First-principles data

According to DFT-r2SCAN, a (101)-oriented surface of CuO (cupric oxide) in P4_2/mmc (5.0 Å film) has a work function Φ of 5.67 eV. When CuO (C2/c) is measured, the work function is 5.34 eV (photoelectric threshold of semiconductor, surface possibly not fully clean). At the DFT-PBE level, the (100) surface of IrPtO4 in Cmmm (12.9 Å film) shows a work function Φ of 6.74 eV.